Task: estimate the the learned potential PET-MAD, at its own relaxed structure and not DFT's result for YZrW2N6 (space group R3).
Answer: MLIP-relaxed volume 12.00 Å^3/atom, ML-potential energy of formation for structures optimised with the same potential -1.110 eV per atom and ML-potential decomposition energy (negative if stable, all structures relaxed with the same potential) 39 meV/atom

Task: estimate the r²SCAN result for strontium dichromate (space group Cmme) (NM calculation).
Answer: elastic shear modulus 12 GPa and modulus of elasticity 31 GPa